Calculated properties

La4CuGa (space group P4/mmm); DFT (PBEsol) (remark: without LO-TO splitting); maximum zone-center phonon frequency (no LO-TO splitting): 138 cm-1
BaBi2O4 (space group R-3m); r2SCAN+D3(BJ) (remark: without LO-TO splitting); maximum zone-center phonon frequency (no LO-TO splitting): 690 cm-1